First-principles data

Rhodium at a substitutional site in diamond cubic Si (space group #227) (charge 0, spin 1/2, about C3v symmetry, nucleus: Si with 4 Si at 2.35 to 2.36 Å, 5.88 Å from the atom with the most spin, mean of 3 alike) was studied in HSE06 (remark: sensitive to the k-mesh), where its site spin magnetisation (Voronoi-cell integration) equals 0.010 electrons, its atomic s spin population ρ_s (PAW sphere) equals 0.001 electrons and its p-projected spin magnetization within the atom's PAW sphere equals 0.004 electrons. Within HSE06, the complex formed by a carbon-on-oxygen substitution and a carbon-on-oxygen substitution in m-HfO₂ (charge -1, spin 1/2, on the O site with 4 Hf at a mean 2.20 Å and the O site with 3 Hf at a mean 2.08 Å, about C1 symmetry, nucleus: Hf with 6 O at 2.10 to 2.20 Å and 1 C at 2.35 Å, 2.93 Å from the atom with the most spin) is found to have a site spin magnetisation (Voronoi-cell integration) of 0.060 electrons, an atomic s spin population ρ_s (PAW sphere) of 0.002 electrons, a p-projected spin magnetization within the atom's PAW sphere of 0.003 electrons and a d-orbital spin population in the atom's PAW sphere of 0.044 electrons. The complex formed by a phosphorus-on-silicon substitution and a boron-on-silicon substitution in beta-Si₃N₄ (charge +1, spin 1/2, about C1 symmetry, nucleus: B with 4 N at 1.56 to 1.71 Å, part of the defect, 1.71 Å from the atom with the most spin) was studied in HSE06, where its site spin magnetisation (Voronoi-cell integration) equals -0.011 electrons, its atomic s spin population ρ_s (PAW sphere) equals -0.003 electrons and its p-projected spin magnetization within the atom's PAW sphere equals -0.012 electrons. Within HSE06, a silicon–carbon divacancy in 3C-SiC (space group #216) (3C polytype, charge -1, spin 1/2, about Cs symmetry, nucleus: Si with 4 C at 1.88 to 1.89 Å, 4.62 Å from the atom with the most spin) is found to have a site spin magnetisation (Voronoi-cell integration) of 0.005 electrons, an atomic s spin population ρ_s (PAW sphere) of 0.001 electrons, a p-projected spin magnetization within the atom's PAW sphere of 0.002 electrons and a d-orbital spin population in the atom's PAW sphere of 0.001 electrons. A phosphorus vacancy defect in 3C-GaP (charge -2, spin 1/2, about C2 symmetry, nucleus: P with 4 Ga at 2.35 to 2.56 Å, 2.56 Å from the atom with the most spin, mean of 2 alike) was studied in r²SCAN on HSE06 geometries (remark: this charge is never the stable one), where its site spin magnetisation (Voronoi-cell integration) equals 0.055 electrons. C on O's site next to P on Si's site in alpha-quartz SiO2 (space group P3221) (charge 0, spin 1/2, about C1 symmetry, nucleus: P with 3 O at 1.57 to 1.58 Å and 1 C at 1.64 Å, part of the defect, 1.64 Å from the atom with the most spin) was studied in DD-PBE0 on HSE06 geometries, where its site spin magnetisation (Voronoi-cell integration) equals 0.058 electrons. The complex formed by a nitrogen vacancy defect and an oxygen antisite on the nitrogen site in sinoite (Si₂N₂O) (charge -1, spin 1/2, about C1 symmetry, nucleus: Si with 1 O at 1.70 Å, 1 N at 1.88 Å and 2 Si at 2.25 to 2.36 Å, with the most spin) was studied in DD-PBE0 on HSE06 geometries, where its site spin magnetisation (Voronoi-cell integration) equals 0.339 electrons. A silicon vacancy defect in HfSiO₄ (space group #141) (charge -3, spin 1/2, about Cs symmetry, nucleus: Hf with 8 O at 2.05 to 2.26 Å, 2.05 Å from the atom with the most spin) was studied in PBEsol on HSE06 geometries (remark: this charge is never the stable one), where its site spin magnetisation (Voronoi-cell integration) equals -0.002 electrons. Within DD-PBE0 on HSE06 geometries, the complex formed by a zinc vacancy defect and a tin-on-zinc substitution in zincite (ZnO) (charge +1, spin 1/2, about C1 symmetry, nucleus: Sn with 5 O at 1.92 to 2.28 Å, part of the defect, 4.41 Å from the atom with the most spin) is found to have a site spin magnetisation (Voronoi-cell integration) of 0.000 electrons. Within PBEsol on HSE06 geometries, nitrogen at a substitutional site in diamond-cubic Ge (at the measured lattice, charge 0, spin 1/2, about C3v symmetry, nucleus: Ge with 4 Ge at 2.44 to 2.49 Å, 2.49 Å from the atom with the most spin, mean of 6 alike) (remark: probably depends on the cell's size; sensitive to the k-mesh) is found to have a site spin magnetisation (Voronoi-cell integration) of 0.017 electrons. Within HSE06, a nitrogen-on-oxygen substitution in rutile SnO₂ (charge +1, spin 1, about Cs symmetry, nucleus: Sn with 5 O at 2.00 to 2.07 Å and 1 N at 2.16 Å, 2.16 Å from the atom with the most spin) (remark: this charge is never the stable one) is found to have a site spin magnetisation (Voronoi-cell integration) of -0.005 electrons, an atomic s spin population ρ_s (PAW sphere) of -0.009 electrons, a p-projected spin magnetization within the atom's PAW sphere of -0.010 electrons, a d-orbital spin population in the atom's PAW sphere of 0.005 electrons and a f component of the site's PAW-sphere spin magnetisation of 0.004 electrons. An oxygen vacancy defect in HfZrO₄ (space group #7) (polar orthorhombic phase, Hf and Zr in alternate (001) planes, charge +1, spin 1/2, on the O site with 1 Hf and 2 Zr at a mean 2.11 Å, about C1 symmetry, nucleus: Hf with 7 O at 2.04 to 2.27 Å, 6.48 Å from the atom with the most spin) was studied in HSE06, where its site spin magnetisation (Voronoi-cell integration) equals 0.004 electrons and its d-orbital spin population in the atom's PAW sphere equals 0.003 electrons. Within r²SCAN on HSE06 geometries, a silicon self-interstitial in zinc-blende SiGe (space group #216) (an ordered alloy, charge +1, spin 1/2, about C1 symmetry, nucleus: Si with 4 Ge at 2.38 to 2.40 Å, 3.47 Å from the atom with the most spin) (remark: this charge is never the stable one; sensitive to the k-mesh) is found to have a site spin magnetisation (Voronoi-cell integration) of 0.016 electrons.